[PBEsol] NiSi (Pnma), randomly placed Mo atoms on Ni sites, 12.0 per 100 lattice sites, or 24% of the Ni sites (remark: a cell changed shape, which a film might not allow): shortest distance from Mo to the nearest Mo = 2.54 Å, shortest distance from Mo to the nearest Ni = 2.63 Å, shortest distance from Mo to the nearest Si = 2.34 Å, shortest distance from Ni to the nearest Ni = 2.48 Å, shortest distance from Ni to the nearest Si = 2.21 Å, shortest distance from Si to the nearest Si = 2.40 Å